DFT results

| compound | case | method | minimum Te–OH bond distance [Å] | longest Te–OH bond length [Å] |
|---|---|---|---|---|
| [Te(OH)6] dissolved in water | singlet with an octahedral ligand arrangement | B3LYP-D4/C-PCM with no outer waters | 1.961 | 1.979 |